{"formula": "Au2Sb (0001)", "sg": "P6_3/mmc", "case": "17.1 Å thick", "xc": "GGA-PBEsol", "work function [eV]": 4.8}
{"formula": "Mg5VRh6", "sg": "Cmmm", "case": "(010) surface, 19.4 Å film", "xc": "rev-vdW-DF2", "work function [eV]": 4.2}
{"formula": "HfTa4Ir5", "sg": "P4/mmm", "case": "(110) surface, 8.1 Å film", "xc": "GGA-PBEsol", "work function [eV]": 4.6}
{"formula": "Ta2Cr", "sg": "I4/mmm", "case": "(001) surface, 4.8 Å film", "xc": "HISS", "remark": "doubtful", "work function [eV]": 3.7}
{"formula": "Mn2Co3Al (010)", "sg": "Cmmm", "case": "11.9 Å thick", "xc": "optB88-vdW", "work function [eV]": 4.7}
{"formula": "Hf2Co6B (111)", "sg": "Fm-3m", "case": "12.9 Å thick", "xc": "r2SCAN meta-GGA", "work function [eV]": 4.8}
{"formula": "SnAsTe3", "case": "P substituting for As in a sheet, 1 in 7", "xc": "HSE06 hybrid DFT", "remark": "doubtful: the cells may differ in a second way, such as a distortion that only some of them made, so their differences needn't come from the stated change", "work function [eV]": 5.1}
{"formula": "LiMgPdSn (110)", "sg": "F-43m", "case": "4.5 Å thick", "xc": "r2SCAN meta-GGA", "work function [eV]": 3.8}
{"formula": "SrPd2Sb", "sg": "Pnma", "case": "(001) surface, 9.5 Å film", "xc": "r2SCAN+SOC", "work function [eV]": 3.5}
{"formula": "LaCo2Ga5 (010)", "sg": "Immm", "case": "17.1 Å thick", "xc": "HSE03", "work function [eV]": 3.9}
{"formula": "HfPd4Au4 (001)", "sg": "I4/mmm", "case": "5.8 Å thick", "xc": "BEEF-vdW", "work function [eV]": 5.0}
{"formula": "ScAuIn (10-10)", "sg": "P6_3/mmc", "case": "8.3 Å thick", "xc": "SOGGA", "work function [eV]": 3.2}
{"formula": "Ta2W5 (0001)", "sg": "R-3m", "case": "6.4 Å thick", "xc": "r2SCAN meta-GGA", "work function [eV]": 4.3}
{"formula": "Ca2Au2Cu (100)", "sg": "Immm", "case": "8.4 Å thick", "xc": "HSE06 hybrid DFT", "work function [eV]": 3.1}
{"formula": "Ag2CuIn4 (110)", "sg": "C2/m", "case": "4.1 Å thick", "xc": "r2SCAN+SOC", "work function [eV]": 4.1}
{"formula": "BaAl2Ge2 (100)", "sg": "I4/mmm", "case": "4.3 Å thick", "xc": "vdW-DF2", "work function [eV]": 4.0}